{"compound": "tetragonal Si4Y5", "space_group": "P41212", "method": "r²SCAN", "average volume of yttrium atoms by Bader partitioning [Å³]": 17.2, "average volume of silicon atoms by Bader partitioning [Å³]": 31.1}
{"compound": "Pd3PtCu3", "space_group": "R-3", "method": "r²SCAN", "average volume per atom [Å^3/atom]": 13.6}
{"compound": "rhombohedral Co2IrSc4", "space_group": "R-3m", "method": "r²SCAN", "Co-site μ_spin magnitude (incl. SOC) [μ_B]": 1.02}
{"compound": "monoclinic Br2Cl4Tl2U", "space_group": "C2/m", "method": "r2SCAN+U", "mean Bader charge on thallium atoms [e]": 0.78, "mean Bader charge on uranium atoms [e]": 2.37, "mean Bader charge on bromine atoms [e]": -0.64, "mean Bader charge on chlorine atoms [e]": -0.66}
{"compound": "cubic AlMnPdRu", "space_group": "F-43m", "method": "r²SCAN", "Im ε_inter at ħω = 3 eV": 16, "Im ε_inter at ħω = 5 eV": 6.9}
{"compound": "Y12MgCu6", "space_group": "Im-3", "method": "r²SCAN", "Im ε_inter at ħω = 3 eV": 7.8, "Im ε_inter at ħω = 5 eV": 5.1}
{"compound": "tetragonal IrLaSi", "space_group": "P4/nmm", "experimental value": "IrLaSi (IrLaSi (ZrOS) type, P213): band gap 0 eV (a metal, no gap)", "method": "HSE", "calculated bandgap [eV]": 0.45}
{"compound": "Sr2Ca4Sb3F2", "space_group": "I4/mmm", "method": "r2SCAN+rVV10", "formation enthalpy [eV atom⁻¹]": -1.99}